Computed values

PBEsol ΔSCF on r²SCAN+rVV10 geometries gives a Cl atom (in Cl3Zr; bonded to Zr, and to Hf of the surface; one of 2 alike) of the adsorbed product of the step ZrCl4 → ZrCl3* + Cl* on HfO$_2$($\bar{1}$11) (monoclinic, clean surface) (surface coverage 0.76 nm⁻²) (remark: its lab check passed, but had no case like this; the product may have lower forms) a core-level Cl 2p3/2 binding energy (from the vacuum level of the adsorbate-free surface, calibrated to one measured line) of 204.46 eV. HSE06 ΔSCF on r²SCAN+rVV10 geometries gives a Cl atom (in Cl2HHfO; bonded to Hf; accepting an H bond from O; one of 2 alike) of the adsorbed product of the step O-HfCl3* + H2O → O-HfCl2(OH)* + HCl (earlier: HfCl4 binds at O-H and loses Cl as HCl) on amorphous InGaZnO$_4$ surface with OH at an areal density of 6.9 nm⁻² (surface coverage 0.86 nm⁻²) (remark: its lab check passed, but had no case like this; one small patch, and a learned potential made the glass; the surface is metastable, as it has a lower form; the product may have lower forms) a core-level Cl 2p3/2 binding energy (from the vacuum level of the adsorbate-free surface, calibrated to one measured line) of 202.57 eV. HSE06 ΔSCF on r²SCAN+rVV10 geometries gives a Cl atom (in Cl3Zr; bonded to Zr, and to In of the surface; one of 2 alike) of reacted ZrCl4 (split into Cl3Zr (on In and O) and Cl (on In)) on clean (111) facet of bixbyite-structured In$_2$O$_3$ (surface coverage 0.56 nm⁻²) (remark: its lab check passed, but had no case like this; other products may be lower) a core-level Cl 2p3/2 binding energy (from the vacuum level of the adsorbate-free surface, calibrated to one measured line) of 203.79 eV. r²SCAN ΔSCF on r²SCAN+rVV10 geometries predicts that a Cl atom (in ClH2Si; bonded to Si, and to Cu of the surface) of reacted SiH2Cl2 (split into ClH2Si (on Cu) and Cl (on Cu)) on adsorbate-free Cu(100) (surface coverage 0.99 nm⁻²) (remark: its lab check passed, but had no case like this; other products may be lower) has a core-level Cl 2p3/2 binding energy (from the Fermi level, calibrated to one measured line) of 199.24 eV. HSE06 ΔSCF on r²SCAN+rVV10 geometries gives a Cl atom (in Cl3Ti; bonded to Ti; one of 3 alike) of the adsorbed product of the step S-H* + TiCl4 → S-TiCl3* + HCl on zinc-blende ZnS(110) at one H$_2$S per top Zn, of which 1/3 have split into SH and H (surface coverage 0.82 nm⁻²) (remark: its lab check passed, but had no case like this; the surface is metastable, as it has a lower form; the product may have lower forms) a core-level Cl 2p3/2 binding energy (from the vacuum level of the adsorbate-free surface, calibrated to one measured line) of 203.93 eV. PBEsol ΔSCF on r²SCAN+rVV10 geometries predicts that a Cl atom (in a molecule with no bond to the surface; bonded to Hf; one of 2 alike) of intact adsorbed HfCp2Cl2 on α-cristobalite SiO2(101) with 4.9 single silanols per nm² (coverage 0.61 per nm²) (remark: its lab check passed, but had no case like this) has a core-level Cl 2p3/2 binding energy (from the vacuum level of the adsorbate-free surface, calibrated to one measured line) of 204.34 eV. PBEsol ΔSCF on r²SCAN+rVV10 geometries predicts that a Cl atom (bonded to N of the surface) of reacted ClF3 (split into Cl (on N) and 3 × F (on Si)) on bare (0001) β-Si$_3$N$_4$ (surface coverage 0.67 nm⁻²) (remark: its lab check passed, but had no case like this; the surface is metastable, as it has a lower form; other products may be lower; less sure, as electrons probably drifted into a level that the hole pulls down) has a core-level Cl 2p3/2 binding energy (from the vacuum level of the adsorbate-free surface, calibrated to one measured line) of 206.22 eV. PBEsol ΔSCF on r²SCAN+rVV10 geometries gives a Cl atom (bonded to Ta; 4.2 Å above the adsorbate-free surface's top heavy atom) of intact adsorbed TaCl5 on bare, unpassivated (101) surface of the anatase polymorph of TiO$_2$ (surface coverage 0.86 nm⁻²) (remark: its lab check passed, but had no case like this) a core-level Cl 2p3/2 binding energy (from the vacuum level of the adsorbate-free surface, calibrated to one measured line) of 203.83 eV.